Calculated properties

[DFT-PBEsol] tetragonal Sc2MgSi2 in P4/mbm, on the lattice of Sc2AlSi2: resistivity from phonons at 300 K (in the basal plane) = 28.16 μΩ cm, resistivity from phonons at 300 K (along c) = 24.56 μΩ cm, electron-phonon coupling constant λ = 0.222, electrons' mean free path at 300 K = 9.327 nm